Simulation summary

With r2SCAN, we obtain for a pair made of a La substitutional on Hf and a F substitutional on O (LaHf–FO) in m-hafnium dioxide (q = 0, 3-fold coordinated O site, host O–Hf bond lengths 2.04–2.14 Å) a partial charge q from Bader analysis of one O atom 2.2 Å away from the defect center, the lower in signed value of 2 types there of -1.35 e, a Bader charge on a single O atom at 2.2 Å from the defect centre, the higher of 2 distinct values there of -1.29 e, an O Bader charge (one atom, 2.4 Å from the defect center) of -1.29 e, an O Bader charge (one atom, 2.6 Å from the defect center) of -1.34 e, a Hf Bader charge (one atom, 2.6 Å from the defect center) of 2.64 e and a Hf Bader charge (one atom, 2.8 Å from the defect center) of 2.66 e.